Computed values

formula, space group, functional, lowest non-acoustic phonon frequency at Γ using the PBEsol functional (negative values denote imaginary modes) [1/cm], PBEsol maximum zone-center phonon frequency without the nonanalytic term [1/cm], "lowest phonon frequency at cell-doubling q-points (PBEsol, negative if imaginary) [1/cm]", "largest imaginary phonon frequency from PBEsol (shown as negative, 0 if none) [1/cm]", PBEsol highest phonon frequency ω_max [1/cm], mean vibrational frequency calculated with the PBEsol functional [1/cm]
B1 Be1 Nb1, "I41md, tetragonal", "PBEsol, harmonic", 224, 842, 149, 0, 860, 491
LiPd2Al, I4/mmm, "PBEsol, harmonic", 132, 439, 91, 0, 447, 241